Simulation summary

Ag2Mo2RhRu3 [Amm2]; HSE06; V/N 14.6 Å3/atom
Te2Zr [R-3m], external pressure of 1.5 GPa; r²SCAN+D3(BJ); lattice parameter a 3.935 Å; cell parameter along the c axis 20.36 Å; crystal density 6.322 g/cm^3; mean nearest-neighbour distance 2.888 Å; shortest Zr–X distance (X in the first shell) 2.888 Å; maximum first-shell bond length around zirconium 2.888 Å; vs measured: Te2Zr (P-3m1) at ambient pressure: density 6.38 g/cm³
FeLaO3 [Imma]; HSE06; maximum site-projected spin moment 4.186 Bohr magnetons; vs measured: FeLaO3 (Pnma): ordered moment 4.6 μB (for Fe)
AsBaGaRh2 [I4mm], +1% biaxial strain in (100), no Poisson relaxation; optB88-vdW; DOS within ~0.2 eV of EF 0.325 states/eV per atom; strain energy Es 1.911 meV per atom; average of the two in-plane principal stresses (tension taken as positive) 1.367 GPa
Ge3N8Si2Sn [R-3m]; PET-OMat-S (machine-learned potential); C44 153.5 GPa; ν_VRH 0.198; theoretical Vickers hardness (Hv, empirical model) 25.48 GPa; vL (polycrystal) 8.720 km/s; polycrystalline shear wave velocity 5.351 km/s; Debye temperature from elastic wave velocities 811.8 K
AuCs2H6In [Cm]; HSE06; min. optical phonon freq. at Γ (imag. as negative) 33.05 cm⁻¹
AlCr2Mo [Fm-3m]; r2SCAN (remark: doubtful); V/N 13.7 Å3/atom
Fe3GaPb2 [P6/mmm]; HSE12; DOS within ~0.4 eV of EF 0.358 states/eV per atom; maximum site-projected spin moment 3.216 Bohr magnetons